Computed values

We ran r2SCAN+rVV10 on rev-vdW-DF2 geometries on an ordered monolayer of the thiol C10H5F17S (R-SH → RS* + H*, R = 1H,1H,2H,2H-perfluorodecyl, H* on a surface anion) on bare rutile SnO2(110) (2.33 molecules per nm², 1 per cell) (remark: this kind of calculation missed its lab check; sensitive to the slab's thickness; such changes were mostly too negative) and found that its coating-induced work function change Δφ from the vacuum level shift under flat-band conditions is -0.03 eV.